[harmonic transition-state theory on optB88-vdW//rev-vdW-DF2] the reaction Ru(Me-amd)(CO)* → Ru(Me-amd)* + CO* on Ru(10-11), Me-amd: N,N'-dimethylacetamidinate (remark: the same calculation in rev-vdW-DF2 missed its lab check on barriers; close to its periodic image, so may depend on the cell's size): log10 of the forward rate coefficient in s⁻¹ at 200 °C = 9.1, log10 of the forward rate coefficient in s⁻¹ at 300 °C = 9.8, log10 of the forward rate coefficient in s⁻¹ at 400 °C = 10.4
[ωB97M-V with measured sublimation enthalpies and rev-vdW-DF2's formation energy of the solid] reaction 5 Ta((CH3)3CN)(N(CH3)2)3(g) + 29/2 Si2Cl6(g) → Ta5Si3(s) + 5 CH3C(CH2)CH3(g) + 10 CH3NCH2(g) + 26 SiCl2(g) + 10 HCN(g) + 35 HCl(g) (remark: this method missed its lab check): reaction enthalpy at 298 K = 92.78 eV
[ωB97M-V//ωB97X-D3(BJ)] electron-impact ion-pair formation from gas-phase CClI giving CCl⁺ and I⁻ (remark: not checked against measurements): thermochemical threshold E_th(0 K) = 7.69 eV
[LAK on r2SCAN geometries] amorphous phase of In-Ga-Zn-O with 4:1:1 cation stoichiometry, In atom (bonded to 4 O at 2.05 to 2.10 Å), sample 3, generated by quenching, no defect introduced (remark: such values missed their lab check, which had only other elements; a learned potential made the glass): ¹¹⁵In nuclear quadrupole coupling constant (C_Q) = 63 MHz
[r2SCAN-D4//ωB97X-D3(BJ)] dissociation of an isolated TaO₂I molecule into TaO₂ and I⁻ upon capture of a free electron (remark: not checked against measurements): thermochemical threshold E_th(0 K) = 0.19 eV
[PBEsol] Σ9 (221)[1-10] symmetric tilt grain boundary in diamond-cubic C (remark: not checked against measurements): grain boundary energy per unit area = 1.235 J m-2
[PBEsol] ZrO₂ (polar orthorhombic Pca2₁) doped with Lu on 18.8% of the cation sublattice and charge-balanced by vacancies on 4.69% of O sites, zero stress, single Zr₂₆Lu₆O₆₁ SQS, single domain, axis 1 ∥ long axis, axis 3 ∥ P (fluorite reference) (remark: not checked against measurements; the polar phase is strongly distorted; functionals disagree widely): piezoelectric tensor element e33 = 0.31 C/m2
[r2SCAN] amorphous InGaZnO₄ cooled from the melt at 270 K/ps, Ga atom (bonded to 4 O; 3.90 Å from the defect) at interstitial H (charge -1; as a hydroxyl; nearest metals In at 2.6 Å, In at 2.7 Å, Ga at 2.8 Å, In at 2.8 Å and In at 3.0 Å) (remark: such values missed their lab check; a learned potential made the glass; metals trap two of the electrons, and in HSE06 such forms are almost never as stable as charge +1; includes a lasting rearrangement of the glass): C_Q (e²qQ/h) of ⁷¹Ga = 14.8 MHz, η (EFG) = 0.09
[r2SCAN+rVV10] β-Si₃N₄(0001) with 6.0 NH₂/nm² and 6.0 NH/nm², band of the symmetric N-H stretch of weakly hydrogen-bonded NH2 bonded to Si (5 modes per cell) at the reacting site before the step Mo(CO)6 → Mo(CO)5* + CO, computational cell 1.5 nm² in area: mean bond length ⟨r⟩ of the stretching bonds = 1.011 Å, Cartesian interatomic force constant along the bond = 41.8 eV/Å², H···N hydrogen-bond length = 2.24 Å
[ωB97X-D3(BJ)] gaseous SiMe(OH)2⁺, singlet, cation of: dihydroxo(methyl)silicon: zero-point vibrational energy = 1.792 eV
[HSE06] O interstitial in a Mo(110)/monoclinic HfO₂(010)/Mo(110) stack, distance to the outermost electrode plane 1.4 Å, interface 2, sheet density 9.4×10¹³ cm⁻² (remark: one site in one model; not checked against measurements): E_form (E_F = electrode Fermi level, μ referenced to molecular O₂) = -4.72 eV
[r2SCAN on HSE06 geometries] 4H-SiC, germanium at the silicon position next to a carbon vacancy defect (Ge_Si–Vac_C), 4H polytype, charge -1, spin 1/2, on the hexagonal site of C and the hexagonal site of Si, about C1 symmetry, nucleus: C with 4 Si at 1.88 to 1.91 Å, 1.91 Å from the atom with the most spin (remark: in a test radical the isotropic part was over 25% off the all-electron value): ¹³C Fermi contact term a = 52.1 MHz, b(¹³C) (where A∥ = a + 2b) = 4.79 MHz
[ωB97M-V//ωB97X-D3(BJ)] dissociative ionization of gaseous RuCl₃Br into RuCl₃ + Br⁺ + 2 e⁻ by electron impact (remark: not checked against measurements; a ground state's spin is unsure): thermochemical threshold E_th(0 K) = 13.53 eV
[scalar-relativistic ωB97M-V] pair of neutral B atoms in vacuum, lowest-energy electronic solution found, head-on encounter, energy as E_CM (remark: not checked against measurements): minimum approach distance at an energy of 1 eV = 1.161 Å, minimum approach distance at an energy of 3 eV = 1.101 Å, minimum approach distance at an energy of 10 eV = 0.957 Å, minimum approach distance at an energy of 30 eV = 0.730 Å, minimum approach distance at an energy of 100 eV = 0.4663 Å, minimum approach distance at an energy of 300 eV = 0.2989 Å
[ωB97X-D3(BJ)] gaseous RuOBr4⁻, doublet, anion of: tetrabromooxoruthenium: largest bromine–ruthenium–oxygen bond angle = 114 degrees
[LAK on r2SCAN geometries] In₂O₃ (amorphous), O atom (bonded to 4 In; 3.44 Å from the defect) at an O vacancy (charge 0; the missing O was bonded to 4 In; nearest metals In at 1.6 Å, In at 1.8 Å, In at 2.2 Å, In at 2.5 Å and In at 3.6 Å) (remark: such values missed their lab check; a learned potential made the glass): ¹⁷O quadrupolar coupling constant C_Q = -1.83 MHz
[r2SCAN+rVV10] layered hexagonal (held flat) Al0.75Sc0.25N with La on 16.7% of the cation sites, clamped to the wurtzite phase's (0001) plane at -1% biaxial strain, one quasi-random Al28Sc12La8N48 cell (remark: not checked against measurements): ΔE relative to the wurtzite film = 349.4 meV per formula unit
[r2SCAN ΔSCF on r2SCAN+rVV10 geometries] Mo(110), with half a layer of O in threefold hollows (2×1), C atom (bonded to H, C and N; one of 2 alike) of intact adsorbed imidazole, coverage 0.89 per nm² (remark: not checked against measurements; at best metastable, as a reacted form is lower): core-level C 1s binding-energy shift (relative to C bonded to H, C and N in gaseous imidazole, 1.37 and 1.37 Å from its heavy neighbours, after adding the adsorbate-free surface's work function) = -0.13 eV, initial-state part of the C 1s shift (relative to C bonded to H, C and N in gaseous imidazole, 1.37 and 1.37 Å from its heavy neighbours, after adding the adsorbate-free surface's work function) = 2.47 eV, final-state (screening) part of the C 1s shift (relative to C bonded to H, C and N in gaseous imidazole, 1.37 and 1.37 Å from its heavy neighbours, after adding the adsorbate-free surface's work function) = -2.60 eV
[HSE06 on r2SCAN geometries] amorphous phase of In-Ga-Zn-O with 1:3:2 cation stoichiometry, O atom (neighbours Ga at 1.87 Å (which has 5 O), Zn at 1.96 Å (4 O), In at 2.11 Å (5 O); H at 2.25 Å; 2.25 Å from the defect) at interstitial H (charge 0; as H on metal; nearest metals Zn at 1.9 Å, In at 2.2 Å, Ga at 2.2 Å, Ga at 3.1 Å and Ga at 3.3 Å) (remark: a learned potential made the glass; the structure isn't a minimum in HSE06; this form is never the stable one in HSE06): one-third of the trace of the ¹⁷O hyperfine tensor = -30.0 MHz, ¹⁷O hyperfine coupling A_xx (smallest-magnitude principal value) = 0.0 MHz, intermediate-magnitude ¹⁷O A-tensor principal component = -1.0 MHz, largest-magnitude principal value of the ¹⁷O hyperfine tensor = -89.0 MHz
[r2SCAN] initially clean asymmetric-dimer Si(100)-p(2×2) with Cl added to a coverage of 10.2 × 10¹⁴ atoms/cm², recoil ejection of SiCl3 from the surface, SiCl₃ recoiling as a unit along the outward normal, bound to the surface by 1 Si–Si bond, its Si initially 1.03 Å below the uppermost atom, 1.18 nm² supercell at 0 K (remark: Bader's method divides the host's own bonds unreliably): pre-kick Bader charge of the kicked Si = 2.09 e, mean Bader charge on the bonded Si neighbors before the kick = 0.17 e
[ωB97X-D3(BJ)] gaseous Zr(NMe2)(OH)⁺, doublet, cation of: (dimethylamido)(hydroxo)zirconium: zero-point vibrational energy = 2.592 eV
[LAK on r2SCAN geometries] amorphous In-Ga-Zn oxide (In:Ga:Zn = 1:4:1), Ga atom (bonded to 4 O; 3.35 Å from the defect) at an O vacancy holding two H (charge 0; as two H on metals; the missing O was bonded to 1 In and 2 Ga; nearest metals Ga at 2.1 Å, Ga at 2.4 Å, In at 2.5 Å, Ga at 2.9 Å and Ga at 3.3 Å) (remark: such values missed their lab check; a learned potential made the glass; the sign means little, as η is near 1): C_Q (e²qQ/h) of ⁷¹Ga = -18.0 MHz
[transition-state theory on r2SCAN+rVV10] amorphous phase of Si₄O₅N₂, one He atom (remark: not checked against measurements; a learned potential made the glass; uncertain by an order of magnitude or more; a real film may be far more permeable): median log10 gas permeability over 5 cells (mol·m⁻¹·s⁻¹·Pa⁻¹, dilute limit, 25 °C) = -19.6, median log10 gas permeability over 5 cells (mol·m⁻¹·s⁻¹·Pa⁻¹, dilute limit, 200 °C) = -17.1, median log10 gas permeability over 5 cells (mol·m⁻¹·s⁻¹·Pa⁻¹, dilute limit, 400 °C) = -15.8, median log10 gas permeability over 5 cells (mol·m⁻¹·s⁻¹·Pa⁻¹, dilute limit, 900 °C) = -14.5
[transition-state theory on HSE06-D3(BJ)//r2SCAN+rVV10 with a ωB97M-V cluster correction] H-Ge(111) surface with each top Ge atom singly terminated, etch step (*Ge)3Ge(OH) + HF(g) → (*Ge)2GeF(OH) + *GeH (HF breaking the Ge-Ge back bond), simulation box with 1.25 nm² in-plane area (remark: r2SCAN+rVV10 missed its lab check on barriers; a structure isn't fully relaxed): log₁₀ of the barrier-crossing rate (s⁻¹ per free site) from the gas phase at 25 °C and 1 Torr = -27.0, log₁₀ of the barrier-crossing rate (s⁻¹ per free site) from the gas phase at 250 °C and 1 Torr = -14.1, log₁₀ of the barrier-crossing rate (s⁻¹ per free site) from the gas phase at 600 °C and 1 Torr = -7.1